First-principles data

Crystal	Space group	System	Theory	Remark	Highest-frequency Γ mode without LO–TO splitting [1/cm]
Ti8Mo2NiPt	I4/mmm	+1.5% biaxial strain in the (100) plane, other dimensions held	EAM (force field)	without LO-TO splitting	278
YNiAs	P63mc	on the lattice of YPdAs	MACE-MPA-0 (machine-learned potential)	doubtful; without LO-TO splitting	169